Simulation summary

Q: What does PBE give for tetragonal B2CaN6Zn5 (No. 139) (remark: doubtful: the cell and its end members may not have kept one structure)?
A: The energy of mixing from Ca3BN3 and Zn3BN3 in the P4/mmm structure is 51.93 meV/atom.